When Cd3Zn2SSe4 [R3m] is calculated with Stillinger-Weber (force field), the mean atomic volume is 25.0 Å³ per atom. We ran r²SCAN+D3(BJ) on BiTe [Fm-3m, #225] (-0.75% biaxial strain in the (001) plane) and found that its density of electronic states g(E) within roughly 0.2 eV on either side of the Fermi level is 0.738 states/eV per atom, its mean Fermi velocity ⟨vF⟩ is 12.42 10⁵ m/s, its elastic strain energy is 1.507 meV/atom and its mean in-plane stress σ∥ (positive = tensile) is -1.044 GPa. We ran LDA on CuIr2LiO6 [R3, #146] and found that its density of electronic states g(E) within roughly 0.2 eV on either side of the Fermi level is 0.557 states/eV per atom. When Cd2S2TeZn [P3m1, #156] is calculated with HSE06, the calculated minimum vertical band gap is 0.545 eV. When Ni4Ag3 [I4/mmm] is calculated with WC, the density of electronic states g(E) within roughly 0.2 eV on either side of the Fermi level is 1.244 states/eV per atom, the spin polarisation near the Fermi level is -70.76 % and the largest atomic spin magnetic moment is 0.542 μB. We ran PET-OMat-S (machine-learned potential) on Ag7Si2 [P-3m1, #164] (remark: without LO-TO splitting) and found that its highest-frequency Γ mode without LO–TO splitting is 186 cm^-1. When rock-salt CTa (+1.6% biaxial strain in the (001) plane) is calculated with PBEsol (remark: doubtful), the elastic strain energy is 14.75 meV/atom. When O3SbSc3 [C2/m, #12] is calculated with r²SCAN-L, the density of electronic states g(E) within roughly 0.4 eV on either side of the Fermi level is 0.224 states/eV per atom. When CrPt5 [P4/mmm, #123] (-0.5% biaxial strain in the (001) plane) is calculated with r²SCAN, the net spin moment is 0.40 μ_B/atom. When C4N5Te3 [P-1, #2] is calculated with r²SCAN+D3(BJ), the ΔEf is 0.54 eV per atom. We ran PET-OMat-S (machine-learned potential) on O4Rb3Rh [I4/mmm, #139] (-1% uniaxial strain along [100]) and found that its mean atomic volume is 20.9 Å³ per atom. When α-CF4 [C2/c, #15] (at 2 GPa) is calculated with r²SCAN+rVV10, the calculated energy band gap is 10.60 eV. When Mn2O6TiZn [R3, #146] is calculated with revPBE0, the largest atomic spin magnetic moment is 4.330 μB. We ran r²SCAN on 6H-CSi (+2.25% shear strain between [1-100] and [11-20]) and found that its hole effective mass (harmonic mean over directions) is 0.660 m_e, its median energy of optical excitations is 8.011 eV, its elastic strain energy is 3.391 meV/atom and its τ is 4.670 GPa. When unstrained CSi (6H, P63mc) is measured, the hole mass is 1 m_e. We ran r²SCAN on CuFeSi [P63/mmc, #194] (remark: not the ground state; doubtful) and found that its ΔEf is 0.02 eV per atom. We ran MACE-MPA-0 (machine-learned potential) on Ba5OSSb2 [P4/mmm, #123] and found that its K0 is 32 GPa.